Simulation summary

Formula, Space group, System, Functional, Result
Zn2PtZr, F-43m, -, DFT (r2SCAN), bare intraband plasma frequency ħω_p 2.95 eV; lowest plasmon excitation energy 14.43 eV; LSPR quality factor −ε′/ε″ (λ = 633 nm) 0.10; fraction of incident sunlight absorbed by an opaque specimen 47 %; visible light transmittance of a 10 nm film 27 %; ⟨ε2^inter⟩ (800–2500 nm) 22
Y6GeSi2Se3, C2/m, -, DFT (r2SCAN), L* value 65; a* value 2; CIE b* 3; CIELAB chroma 4
PdAg2BaF6, C2/m, -, hybrid DFT (HSE06), calculated lowest direct bandgap 3.58 eV; calculated energy gap including spin-orbit interaction 3.26 eV
Sn2GaAgSr, I-4m2, -, DFT (r2SCAN), orbital-resolved DOS at EF for Sr 4d (eV⁻¹ per Sr atom) 0.15; orbital-resolved DOS at EF for Ag 4d (eV⁻¹ per Ag atom) 0.043; orbital-resolved DOS at EF for Ga 4s (eV⁻¹ per Ga atom) 0.12; orbital-resolved DOS at EF for Ga 4p (eV⁻¹ per Ga atom) 0.15; orbital-resolved DOS at EF for Sn 5s (eV⁻¹ per Sn atom) 0.032; orbital-resolved DOS at EF for Sn 5p (eV⁻¹ per Sn atom) 0.27
K3SiF7, P4/mbm, -, GW (G₀W₀@r2SCAN), calculated lowest direct bandgap 11.06 eV; QP renormalization factor Z_VBM 0.81; Z factor at the conduction band edge 0.91
TlPSeS2, Immm, -, r2SCAN+rVV10, EFG Vzz (Tl) -3.65 ×10²¹ V/m²; (Vxx − Vyy)/Vzz at the Tl site 0.36; EFG Vzz (P) -3.83 ×10²¹ V/m²; (Vxx − Vyy)/Vzz at the P site 0.59; EFG Vzz (Se) -45.7 ×10²¹ V/m²; (Vxx − Vyy)/Vzz at the Se site 0.55
Li3Co3P4O16, P1, -, r2SCAN+U shifted to the HSE06 gap, calculated onset–gap separation (E_onset − E_gap) 0.15 eV; optical absorption edge at 10 μm⁻¹ (direct transitions only) 2.85 eV; α_direct at λ = 589 nm 0.00 per μm; limiting efficiency of a 0.5-micrometre-thick solar cell based on the direct absorption spectrum 10.5 %
Fe8NbMg3, R3m, -, DFT (r2SCAN), product of resistivity and electron mean free path along the least favourable axis 17.2 ×10⁻¹⁶ Ω m²; current spin polarisation P 58 %
Na2O2·8H2O, C2/c, -, r2SCAN+rVV10 shifted to the HSE06 gap, long-wavelength refractive index 1.47; ε_inf 2.15; RI at 589 nm 1.48; Δn (long-wavelength limit) 0.017; birefringence at 589 nm 0.017; Vd 75
ordered In0.2Al0.8Sb, Imm2, 121Sb nuclear gamma resonance (NGR) spectrum, r2SCAN+rVV10, mean isomer shift δ with respect to InSb 1.26 mm/s
La4CTe2S, P2/m, -, r2SCAN+rVV10, ε2^inter(0.5 eV) 21; ε2^inter(0.75 eV) 14; ε2^inter(1 eV) 11; ε2^inter(1.25 eV) 8.6; ε2^inter(1.5 eV) 7.0; ε2^inter(2 eV) 3.7
Ni14PtSn, Amm2, -, DFT (r2SCAN), plasma energy ħω_p 4.11 eV; root mean square (RMS) electron velocity on the Fermi surface 2.79 ×10⁵ m/s; λ × ρ0 11.5 ×10⁻¹⁶ Ω m²; minimum plasma energy ħω_p 3.94 eV; ħω_p (max) 4.39 eV; best-axis ρλ 10.9 ×10⁻¹⁶ Ω m²
Mo3Sr4O10, Immm, -, r2SCAN+U, Mo 4d orbital occupancy per atom 3.9; occupied Mo 4d band center relative to the Fermi level -4.46 eV; O 2p orbital occupancy per atom 5.1; occupied O 2p band center relative to the Fermi level -4.41 eV
InFeCsH6, P312, -, DFT (r2SCAN), energy offset between the first and second valence bands 0.06 eV
HoAuGe, P63mc, -, DFT (r2SCAN), density of states at the Fermi energy 0.11 per eV per atom
PdSm2BaO5, P4/mbm, -, DFT (r2SCAN), energy offset between the first and second valence bands 0.00 eV